1. AuSn2 [C2/m]: HSE06 calculated band gap 0.00 eV; vs observed: AuSn2 (Pbca): band gap 0 eV (a metal, no gap)
2. Nb-Ru compound Nb11Ru [Immm]: r2SCAN lattice constant a 4.677 Å, lattice constant b 6.561 Å, lattice constant c 13.72 Å, density 8.856 g/cm³, mean distance to the nearest neighbour 2.788 Å
3. Ti-Nb-Au compound Ti2NbAu [Fm-3m]: AM05 volume 16.2 Å³/atom
4. FHO [P212121]: r²SCAN+D4 calculated smallest direct gap 4.381 eV
5. cerium silver oxide (CeAgO) [P4/nmm]: PBEsol density of states within about 0.2 eV of the Fermi level 2.311 states/eV per atom, spin polarisation near the Fermi level 79.12 %, shear modulus (Hill average) 32.48 GPa, Young's modulus (Hill average) 84.89 GPa, elastic constant C11 128.1 GPa, elastic constant C12 44.99 GPa
6. Ga4Bi3Sb [P-43m]: r2SCAN density 6.834 g/cm³, mean distance to the nearest neighbour 2.706 Å, lattice constant a 6.297 Å, mean distance from Sb to its 4 nearest neighbours 2.685 Å, mean distance from Bi to its 4 nearest neighbours 2.741 Å
7. RbCuSe [P-6m2]: SevenNet-l3i5 (machine-learned potential) (remark: without LO-TO splitting) top optical phonon 164 cm-1
8. zirconium cobalt phosphide (ZrCo2P2) [P-3m1], at 4.5 GPa: r2SCAN volume 13.6 Å³/atom
9. GeMoO2 [C2/m]: PBEsol (remark: doubtful: it relaxed to a cell whose proportions differ from the given one's by over 8%) volume 11.7 Å³/atom
10. beryllium silver titanium oxide (BeAg2TiO4) [I-42m]: MGGAC mean electron mass 0.51 m_e
11. Sr-La-Ag-Sn compound SrLaAg2Sn2 [P-3m1], with the lattice vectors of SrLaAg2Ge2: r2SCAN resistivity times mean free path, ρλ (along c) 116.0 10⁻¹⁶ Ω m²
12. sodium lithium arsenide (NaLi2As) [Fm-3m]: PBEsol hole mass (harmonic mean over directions) 0.272 m_e, shear modulus (Hill average) 26.76 GPa, Young's modulus (Hill average) 64.20 GPa, elastic constant C11 63.52 GPa, elastic constant C12 21.66 GPa